DFT results

crystal	symmetry	system	functional	remark	result	observed
Ca2LuSbO6	R-3, #148	neutral V_{O}, supercell size: 40 atoms, reference: pure elements	r²SCAN+D3(BJ)-ATM	-	E_f 4.5 eV	-
LaAg5Zn7	C2, #5	neutral V_{Zn} (next to 4 Ag, 2 La and 6 Zn), 26-atom supercell	r2SCAN	-	average DOS within approximately ±0.4 eV of the Fermi level 0.364 states/eV per atom	-
Fr2KAlCl6	Fm-3m	Na substituting for K, 1 in 4	r2SCAN	-	length of lattice vector a 10.62 angstrom; ⟨d⟩ from the doped site to its 6 NNs 2.914 angstrom; ΔV/V (per-atom volumes) -2.205 %	-
(001)-oriented Hf2TaNbGe2 surface	Immm, #71	14.7 Å slab	HSE06	-	average DOS within approximately ±0.2 eV of the Fermi level 0.319 states/eV per atom	-
(110)-oriented TaAu5 surface	P4/mmm, #123	4.1 Å slab	HSE06	doubtful	electron work function 4.8 eV	-
Sr3RhN3	P63/m, #176	neutral V_{Rh}, supercell size: 28 atoms, reference: pure elements	LDA	doubtful: it includes the strain energy of another functional's geometry	E_f 3.8 eV	-
wurtzite LiBr	P63mc	(10-10) surface, 7.2 Å film	PBEsol	-	calculated energy band gap 5.0 eV	bulk LiBr (Fm-3m): band gap = 7.9 eV
FrLiZnPo2	I-4m2, #119	Sb_{Po}, 1/10 substitution	r2SCAN	-	total magnetization of the cell 1 Bohr magnetons; largest atomic spin magnetic moment 0.312 Bohr magnetons	-
(100)-oriented WRh2Cu surface	I4/mmm, #139	9.6 Å slab	r2SCAN	-	average DOS within approximately ±0.2 eV of the Fermi level 0.825 states/eV per atom	-
H2MnOCl2	Pnma	(100) surface, 4.4 Å film	PBEsol	-	calculated energy band gap 1.6 eV	-
Ga2Al2P3Sb	P3m1	-	WC	-	calculated E_gap (HOMO-LUMO) 0.000 eV	-
alpha′-Ag3In	Pm-3m	Ni substituting for Ag, 1 in 24	PBEsol	doubtful	average DOS within approximately ±0.4 eV of the Fermi level 0.342 states/eV per atom	-